Calculated properties

| Crystal | Symmetry | System | measured | Theory | Result |
|---|---|---|---|---|---|
| bismuth(III) oxide | C2/c | - | Bi2O3 (β, tetragonal, P-421c): band gap = 2.58 eV | r²SCAN | calculated smallest valence-to-conduction band separation at the same k-point 2.75 eV |
| FeO4Zr | I4_1/a | - | - | r2SCAN+U | calculated bandgap energy 0.42 eV |
| KN20Sr9Ti6V4 | P1 | - | - | r²SCAN | volumetric mass density 4.66 g/cm³; energy relative to competing phases 43 meV/atom; cohesive energy 5.43 eV per atom |
| Ga2Mn2O5 | P6_3/mmc | - | - | r2SCAN+U | volumetric mass density 5.30 g/cm³ |
| BaYAuTe3 | Cmcm | - | - | r2SCAN+rVV10 | volumetric mass density 7.06 g/cm³; energy relative to competing phases -10 meV/atom; cohesive energy 4.44 eV per atom |
| BiCuO4Ti | Cmme | - | - | r2SCAN+rVV10 | calculated smallest valence-to-conduction band separation at the same k-point 1.32 eV |
| AsBiGa2Sr | Pm | - | - | r2SCAN+rVV10 | volumetric mass density 6.50 g/cm³; energy relative to competing phases 37 meV/atom; cohesive energy 3.31 eV per atom; density of states at the Fermi level 0.05 per eV per atom |
| ZrMnGe | Pnma | (013) surface | - | r²SCAN | work function 3.93 eV |